Computed values

CsNi2S2 (I4/mmm) was studied in r²SCAN, where its volumetric mass density equals 5.04 g/cm³, its decomposition energy (negative if stable) equals 79 meV atom⁻¹, its atomization energy per atom equals 3.91 eV per atom and its electronic DOS g(E_F) equals 0.72 per eV per atom.
Ag3Mo2Tc3Zn4 (#123) was studied in r²SCAN, where its volumetric mass density equals 9.78 g/cm³, its atomization energy per atom equals 3.63 eV per atom and its electronic DOS g(E_F) equals 0.543 per eV per atom.
Within r²SCAN, CdInMgY (#47) is found to have a volumetric mass density of 5.89 g/cm³, a decomposition energy (negative if stable) of 34 meV atom⁻¹, an atomization energy per atom of 2.73 eV per atom and an electronic DOS g(E_F) of 0.44 per eV per atom.
Within r²SCAN, InNi3S2Sn (#166) is found to have a volumetric mass density of 6.93 g/cm³, a decomposition energy (negative if stable) of 25 meV atom⁻¹, an atomization energy per atom of 4.07 eV per atom and an electronic DOS g(E_F) of 0.61 per eV per atom.
Within r²SCAN, AsNaSe2 (#9) is found to have a volumetric mass density of 3.96 g/cm³, a decomposition energy (negative if stable) of -38 meV atom⁻¹ and an atomization energy per atom of 2.90 eV per atom.
Within r²SCAN, Li2S4SnSr (#121) is found to have a volumetric mass density of 3.23 g/cm³ and an atomization energy per atom of 3.93 eV per atom. When it is measured, the density is 3.296 g/cm³ (tetragonal, calculated from X-ray cell).
2H-Se2W was studied in r2SCAN+D4, where its volumetric mass density equals 9.09 g/cm³ and its decomposition energy (negative if stable) equals -617 meV atom⁻¹. In experiments on it, the density is 9 g/cm³ (hexagonal).
Within r²SCAN, Mg2Pd2Sr (#139) is found to have a volumetric mass density of 5.24 g/cm³, a decomposition energy (negative if stable) of 29 meV atom⁻¹, an atomization energy per atom of 3.26 eV per atom and an electronic DOS g(E_F) of 0.35 per eV per atom.
Within GGA-PBEsol, Cu2Pt4Rh3 (#164) is found to have a volumetric mass density of 16.25 g/cm³ and an electronic DOS g(E_F) of 1.37 per eV per atom.
ClHMg (#129) was studied in rev-vdW-DF2, where its volumetric mass density equals 2.36 g/cm³ and its decomposition energy (negative if stable) equals 115 meV atom⁻¹.
Within r2SCAN+rVV10, palmierite-type O8P2Sr3 is found to have a volumetric mass density of 4.59 g/cm³, a decomposition energy (negative if stable) of -63 meV atom⁻¹ and an atomization energy per atom of 5.97 eV per atom. In experiments on O8P2Sr3 (R-3m), the density is 4.53 g/cm³ (trigonal).
PdSn3 (#64) (without spin polarization) was studied in r²SCAN, where its volumetric mass density equals 8.26 g/cm³, its atomization energy per atom equals 3.62 eV per atom and its electronic DOS g(E_F) equals 0.371 per eV per atom.